Simulation summary

Ni3IrY2As4 (space group P-4m2), neutral interstitial Ir (Ir(i)), 30-atom cell, from the pure elements; DFT-r2SCAN (remark: doubtful: a label or description may not fit the structure that was computed); formation energy 2.06 eV
Heusler AlCo2Ta, (1 1 0) surface, 8.3 Å film; DFT-r2SCAN; density of states N(E) averaged over approximately EF ± 0.2 eV 0.564 states/eV per atom; degree of spin polarisation around EF -3.26 %; highest spin magnetic moment among all atomic sites 1.155 μB
SnHgSr (space group Cmc21), neutral Sr vacancy defect (Vac(Sr)), 24-atom cell, from the pure elements; vdW-DF3-opt1 (remark: doubtful: it includes the strain energy of another functional's geometry); formation energy 2.52 eV
Al2AuCa (space group Cmcm), Pb-on-Al substitution (Pb(Al)), 1 in 16; DFT-HSE06; energy of substitution 0.57 eV
Ta5Ru (space group Cmmm), (010) surface, 20.5 Å film; DFT (LDA) (remark: doubtful: it includes the strain energy of another functional's geometry); surface energy σ 3.21 J/m²
Ni4Zn3Ge (space group I4/mmm), (100) surface, 7.7 Å film; HISS (remark: doubtful: it includes the strain energy of another functional's geometry); surface energy σ 1.51 J/m²
Zn5NbZr4 (space group P4/mmm), neutral Zn vacancy defect (Vac(Zn)) (site 1 of 3), 40-atom cell; DFT-HSE06; density of states N(E) averaged over approximately EF ± 0.4 eV 0.478 states/eV per atom
Zr2Hf4CN5 (space group C2/m); PET-OMat-S (machine-learned potential); lowest optical phonon frequency at Γ (imaginary shown as negative) 108.9 cm⁻¹